Simulation summary

C$_2$Nb$_4$PS in P-6m2, no. 187, N$_\text{C}$ defect, under +2.4% of biaxial strain in the (0001) plane, 1 in 8
functional: MACE-MPA-0 (machine-learned potential)
substitution energy: -0.69 eV

4H-germanium(0001) surface in P6$_3$/mmc, no. 194, 19.7 Å film, hydrogen-capped
functional: HSE06
calculated VBM–CBM gap: 0.80 eV

2H-zinc selenide(10-10) surface, 13.8 Å film
functional: PBE
CBM depth below vacuum: 3.93 eV
experimental value: ZnSe (cubic, F-43m): electron affinity 4.09 eV

A-type lutetia(0001) surface in P-3m1, no. 164, 5.7 Å film
functional: rSCAN
CBM depth below vacuum: 2.81 eV
experimental value: Lu2O3 (Ia-3): electron affinity 2 eV

AlGa$_4$InSb$_6$ in P3m1, no. 156, neutral V$_\text{Ga}$ defect (site 1 of 4), 36-atom cell
functional: PBE
remark: doubtful: the moment doesn't fit the electron count, so bands are partly filled on this k-mesh
net spin magnetization integrated over the cell: 0.749 μB
largest on-site spin moment: 0.066 μB

Ge$_8$Si$_5$Sn$_3$ in P1, no. 1
functional: PBE
calculated energy gap between occupied and unoccupied states: 0.000 eV

Dy2TaNbO8 in P2
functional: HSE06
magnetization M: 0.83 Bohr magnetons per atom

NiRu3Si8 in Pm-3m
functional: PBEsol
K$_0$: 173 GPa

MoN$_3$W$_2$ in R32, no. 155
functional: rSCAN
electronic DOS in a window of about ±0.4 eV centered on the Fermi energy: 0.523 states/eV per atom

hexagonal cadmium telluride(10-10) surface, 8.1 Å film
functional: HSE06@PBE
valence band maximum below the vacuum level: 5.77 eV
experimental value: CdTe (F-43m): ionisation energy 5.9 eV (photoemission threshold)

HgSeTeZn in Pmm2, no. 25
functional: PBE
cell parameter a: 4.345 Å
unit-cell parameter b: 4.397 Å
unit cell dimension c: 6.238 Å

Ba2SrPbO in P4/mmm
functional: r2SCAN
highest phonon frequency at q = 0 for the cell used in the calculation: 211.6 cm⁻¹

hexagonal Gd2O3 in P-3m1, (0001) surface, 5.8 Å film
functional: PBEsol
remark: doubtful: it includes the strain energy of another functional's geometry
specific surface energy: 0.82 J m⁻²

BaO$_6$Ta$_3$ in R3m, no. 160, Hf$_\text{Ta}$ defect, 11.1% Hf
functional: PBEsol
electronic DOS in a window of about ±0.4 eV centered on the Fermi energy: 0.351 states/eV per atom

platinum disulfide (PtS$_2$), sheet
functional: PW91
CBM depth below vacuum: 4.68 eV

Co$_2$FeMn(010) surface in Imm2, no. 44, 6.0 Å film
functional: PBE
remark: doubtful: it includes the strain energy of another functional's geometry
specific surface energy: 2.57 J m⁻²

In2GaAl2Sb5 in Cm, Cd substituting for In, 1 in 6
functional: PBEsol
remark: doubtful
substitution energy: 0.40 eV

tungsten mononitride (WN) in P6$_3$mc, no. 186, (10-10) facet, 10.1 Å film
functional: PBE
specific surface energy: 1.04 J m⁻²

Nb$_3$S$_3$Se$_5$Sn, sheet
functional: PBE
electronic DOS in a window of about ±0.4 eV centered on the Fermi energy: 0.493 states/eV per atom

yttrium nitride (YN) in P6$_3$/mmc, no. 194, neutral V$_\text{N}$ defect, 48-atom cell, N-rich
functional: LDA
remark: doubtful: it includes the strain energy of another functional's geometry
formation enthalpy: 4.13 eV

Cl$_5$K$_2$Na$_3$(100) surface in I4/mmm, no. 139, 4.2 Å film
functional: r2SCAN
specific surface energy: 0.26 J m⁻²

CaF2-type nickel disilicide(311) surface, 8.1 Å film
functional: PBEsol
work function φ: 5.04 eV
experimental value: NiSi2 (Fm-3m): work function 5.03 eV

In4GaAsPSb3 in Cm
functional: PW91
remark: doubtful: it includes the strain energy of another functional's geometry
heat of formation: -0.17 eV atom⁻¹

silicon carbide (SiC) in Cm, no. 8
functional: PET-OMAD-S (machine-learned potential)
ΔH$_{mix}$ from the C2/m end members Si and C: -128.9 meV per atom

zinc-blende gallium nitride(110) surface in F-43m, no. 216, 8.0 Å film
functional: PBE
valence band maximum below the vacuum level: 5.71 eV
experimental value: GaN (P63mc): ionisation energy 7.5 eV (p-type; sum of electron affinity and band gap)

InSbSe$_3$, neutral V$_\text{Se}$ defect (next to 4 In and 2 Sb) in a sheet, 20-atom cell
functional: LDA
work function φ: 5.05 eV

GeO$_8$Si$_3$ in C2/m, no. 12, N$_\text{O}$ defect (site 1 of 3), 12.5% N
functional: PBEsol
net spin magnetization integrated over the cell: 1 μB
largest on-site spin moment: 0.544 μB

GeTeTh(100) surface in I4/mmm, no. 139, 6.3 Å film
functional: r2SCAN
average nearest-neighbor distance: 3.005 Å
height difference between the highest and lowest nuclei in the film: 4.853 Å
shortest interatomic contact: 2.579 Å

AsGa$_3$Sb$_2$(11-20) surface in P3m1, no. 156, 6.4 Å film
functional: PBE
valence band maximum below the vacuum level: 4.75 eV

As$_2$SbTe$_3$ in P3m1, no. 156, I$_\text{Te}$ defect (site 6 of 6), 1 in 18
functional: PBE
cell parameter a: 4.192 Å
average of the 6 shortest interatomic distances from the doping site: 3.243 Å
relative change in volume per atom: 1.268 %

CsO$_9$W$_3$ in P6/mmm, no. 191
functional: PBEsol
electronic DOS in a window of about ±0.4 eV centered on the Fermi energy: 0.119 states/eV per atom

GaN$_2$Sc in Pmn2$_1$, no. 31
functional: PBEsol
density: 4.689 g/cm^3
average nearest-neighbor distance: 1.980 Å
cell parameter a: 3.337 Å
unit-cell parameter b: 5.908 Å
unit cell dimension c: 5.127 Å
average distance from Sc to its 4 nearest neighbors: 2.085 Å